When the tetragonal P42/nmc phase of HfO2 with Al (6.25% of cation sites) and Si (3.12% of cation sites), charge-balanced by vacancies on 1.56% of the O sublattice (stress-free, one quasi-random Hf29Al2SiO63 cell) is calculated with r²SCAN+rVV10 (remark: the tetragonal cell is distorted, and is tetragonal only on average), the effective coordination number of oxygen is 3.1 and the average bond distance of O to its bonded neighbors is 2.076 angstrom.
We ran r²SCAN+rVV10 on polar orthorhombic (Pca21) Hf0.5Zr0.5O2 with Y on 6.25% of the cation sites and compensating vacancies on 1.56% of the O sites (clamped to the polar phase's (111) plane at -1% biaxial strain, in its own lowest orientation, one quasi-random Hf15Zr15Y2O63 cell) and found that its effective coordination number of oxygen is 3.4 and its average bond distance of O to its bonded neighbors is 2.134 angstrom.